First-principles data

When the (100) surface of PbSn4Se5 (space group I4/mmm) (4.2 Å film) is calculated with r2SCAN+rVV10, the ionisation energy is 4.92 eV. When the (010) facet of CdAs (space group Pbca, orthorhombic) (t_film = 7.8 Å) is calculated with PET-OMAD-S (machine-learned potential), the surface energy per unit area is 0.52 J m-2. We ran optB88-vdW on a neutral Pt vacancy in Li2PtSb (space group F-43m) (32-atom cell) and found that its D(E) averaged from about 0.4 eV below to about 0.4 eV above EF is 0.312 states/eV per atom. When BiSbTe3 (space group C2/m, monoclinic) is calculated with PBE+D3(BJ), the ΔHf is -0.18 eV/atom.